At the LAK on r2SCAN geometries level, an O atom (bonded to 3 In; 3.00 Å from the defect) at interstitial H (charge +1; as a hydroxyl; nearest metals Zn at 2.4 Å, Zn at 2.5 Å, In at 2.6 Å, Ga at 2.9 Å and In at 3.0 Å) in melt-quenched amorphous InGaZnO4 (quench rate 3 K/ps) (remark: such values missed their lab check; a learned potential made the glass; includes a lasting rearrangement of the glass; the sign means little, as η is near 1) shows a ¹⁷O C_Q of 3.05 MHz.